Simulation summary

HSE06 hybrid DFT run on AlCl3, Pb(Al) in a sheet, 1 in 8 finished: ionization potential = 7.4 eV
optPBE-vdW run on HgZnSeTe [Pmn21], (010) surface, 8.7 Å film finished: ionization potential = 5.2 eV
HSEsol run on (10-10)-oriented Al3AsSb2 surface [No. 186], 11.0 Å film finished: ionization potential = 5.2 eV
HISS run on (10-10)-oriented InAl2P2As surface [No. 186], 6.9 Å film finished: ionization potential = 5.6 eV
r2SCAN meta-GGA run on Ba2TiSe4, thin film exposing the (100) face, about 7 Å thick (on the ordered crystal's own axes), with S for the outermost Se (remark: doubtful: the smearing may have much effect on the result) finished: ionization potential = 4.2 eV
r2SCAN meta-GGA run on ordered InTe0.5S0.5, two-dimensional (2D) nanosheet (remark: doubtful) finished: ionization potential = 5.9 eV
HLE16 run on (0 0 1)-oriented RaAg2SiSe4 surface [No. 23], 8.4 Å film finished: ionization potential = 6.4 eV
HSE06 hybrid DFT run on ZrS2I2, Cl(I) in a sheet, 1 in 12 finished: ionization potential = 6.7 eV
DFT-LDA run on (0 1 0)-oriented Sr2HfTe4 surface [No. 55], 6.6 Å film finished: ionization potential = 4.5 eV
GGA-PBEsol run on ordered MoS0.5SeTe0.5 [No. 8], two-dimensional (2D) nanosheet, 2 layers (remark: doubtful) finished: ionization potential = 5.3 eV
r2SCAN+D3(BJ)-ATM run on (1 0 0)-oriented SrTcO3 surface [No. 12], 12.2 Å film finished: ionization potential = 3.6 eV
GGA-PBEsol run on ZrSnS4, neutral Sn(Zr) in a sheet, 36-atom cell finished: ionization potential = 6.6 eV